Simulation summary

alpha-molybdenum diboride(112̄0) surface, film 7.5 angstroms in thickness by DFT (r2SCAN) -> E_vac − EF 5.25 eV
Hf4BN2 [Cmcm], neutral Hf vacancy (next to 2 B and 3 N), 42-atom cell, from the pure elements by hybrid DFT (HSE06) (remark: doubtful: it includes the strain energy of another functional's geometry) -> formation energy 3.83 eV